intermetallic Hf3Zn2Ga (P4/mmm) was studied in DFT-HSE06, where its formation energy from the elements equals -0.23 eV atom⁻¹. intermetallic BaMg2Au (R3m) was studied in SCAN (remark: doubtful: it includes the strain energy of another functional's geometry), where its formation energy from the elements equals -0.53 eV atom⁻¹. B2NP (Pmn2_1) was studied in PET-OMat-S (machine-learned potential), where its formation energy from the elements equals -0.36 eV atom⁻¹. Within DFT-r2SCAN, intermetallic Y3NbRu4 (P4/mmm) is found to have a formation energy from the elements of -0.35 eV atom⁻¹. GaAlB2Sb4 (Cm) was studied in AM05, where its formation energy from the elements equals 0.23 eV atom⁻¹. Within DFT-HSE06, InAlGa2PSb3 (Cm) is found to have a formation energy from the elements of -0.26 eV atom⁻¹. beryllium indium aluminum selenide (BeInAlSe4) (I-4) was studied in DFT-PBEsol, where its formation energy from the elements equals -0.70 eV atom⁻¹. Within DFT-r2SCAN, strontium tin phosphide (SrSnP) (P4/nmm) is found to have a formation energy from the elements of -0.88 eV atom⁻¹.